When a (1 0 1) slab of LaAgOSe (P4/nmm) is calculated with r²SCAN, the surface energy is 0.8 J/m2.
We ran HSE on K2MgSiS4 (Fddd) and found that its calculated band gap is 4.5 eV.
When the Ni-Tl-Ga compound Ni5TlGa2 (I4/mmm) is calculated with r²SCAN, the net magnetic moment is 0.0 μB/atom.
When MoNF (Pmma) is calculated with r²SCAN, the net magnetic moment is 0.0 μB/atom.
When the H_i defect in Au-In-Al-Sn compound Au2InAl2Sn (P-4m2) is calculated with r²SCAN, the binding energy of one added H atom is -1.09 eV, the volume that one added H atom takes up is 8.5 Å³ and the change of the cell's net moment with one H atom added is 0.00 μB.
When a (1 0 -1) slab of manganese iron silicide (MnFeSi2) (P2_1) is calculated with r²SCAN, the surface energy is 1.9 J/m2.
We ran r²SCAN on a (0001) slab of Y-Rh compound YRh2 (P6_3/mmc) and found that its surface energy is 1.9 J/m2.
We ran r²SCAN on CoTi3O7 (P-1) and found that its formation energy is -2.9 eV/atom.
We ran r²SCAN on NaBa3SiS3 (I-43m) and found that its volume is 31 Å³/atom.
We ran r2SCANh on BiRhHf15Ti7O48 (Cmm2) and found that its formation energy is -3.4 eV/atom.
When BiSb2Te3 (P-3m1) is calculated with r2SCAN+rVV10, the volume is 33 Å³/atom.
We ran r2SCAN+rVV10 on bismuth selenide (Bi17Se2) (R-3m) and found that its net magnetic moment is 0.0 μB/atom.